Computed values

Within optB88-vdW//rev-vdW-DF2, Al(CH3CH(CH2)CH3)2(Me-amd) adsorbed on Al-terminated Ni2Al3(10-11) (Me-amd: N,N'-dimethylacetamidinate) (remark: the same calculation in rev-vdW-DF2 missed its lab check) is found to have a ΔE_ads (negative for stable adsorption) of -2.55 eV and a formation energy referenced to solid Al and gas-phase CH4, NH3 and H2 of 5.55 eV.
atomic N adsorbate on non-crystalline Ta2O5 with 4.7 OH per nm² (coverage 0.79 per nm²) was studied in ωB97M-V//r2SCAN+rVV10 (remark: not checked against measurements; one small patch, and a learned potential made the glass; the surface is metastable, as it has a lower form; a bond of the surface opens), where its binding energy to the surface (negative if bound) equals -1.38 eV and its adsorption energy using one-half the total energy of free N2 as the zero equals 3.62 eV.
WCl5 bound to hydroxylated bixbyite-phase Y2O3(111), areal density of bridging OH 3.1/nm² (coverage 0.52 per nm², intact) was studied in RPBE-D3//r2SCAN+rVV10 (remark: not checked against measurements; at best metastable, as a reacted form is lower in r2SCAN+rVV10; a bond of the surface opens), where its binding energy to the surface (negative if bound) equals -3.55 eV.
Within optB88-vdW//rev-vdW-DF2, Ru(CO)4* on CsCl-structured RuSi(110), Ru/Si-terminated, precovered with 5.1 Cl nm⁻² (0.97 nm² cell) (remark: the same calculation in rev-vdW-DF2 missed its lab check on clean surfaces; the layer rearranges into a higher form than its reference, and a lower one may exist) is found to have a ΔE_ads (negative for stable adsorption) of -3.20 eV.
WF6 on GaN(0001) where there are three F to every four outermost Ga atoms (coverage 0.95 per nm², intact) was studied in ωB97M-V//r2SCAN+rVV10 (remark: not checked against measurements; the slab has an unscreened polarization field; a bond of the surface opens), where its binding energy to the surface (negative if bound) equals -1.31 eV.
CO2 adsorbed on the hydroxylated (010) surface of β-Ga2O3 bearing 5.8 terminal OH/nm² and 5.8 bridging OH/nm² (coverage 0.73 per nm², intact) was studied in r2SCAN+rVV10 (remark: not checked against measurements), where its binding energy to the surface (negative if bound) equals -0.42 eV.
O3 adsorbed on Ru(0001) precovered with 1.3 dmbd per nm² (1.59 nm² cell, dmbd: 2,3-dimethylbutadiene) was studied in RPBE//rev-vdW-DF2 (remark: the same calculation in rev-vdW-DF2 missed its lab check on clean surfaces; includes a transfer of charge that depends on the cell, and is probably overstated; an adsorbed state may be short-lived; only a state on top of the layer, and a chemisorbed one may have been missed; it may split as it lands), where its ΔE_ads (negative for stable adsorption) equals -0.40 eV.
Within rev-vdW-DF2, adsorbed CH2CNH on the Al/Cu-terminated (001) facet of the η2 phase of CuAl (lattice parameters a > c > b) (remark: this method missed its lab check) is found to have a ΔE_ads (negative for stable adsorption) of -2.81 eV and a ΔE_form with CH4, NH3 and H2 gases as the energy reference of 1.49 eV.